Computed values

Formula; Space group; Method; CB effective mass me* at 33° from the a* direction [m₀]; Electron effective mass along a direction 17° from [111] [m₀]
C21H15NO3; P-1; r2SCAN+rVV10; 23; 49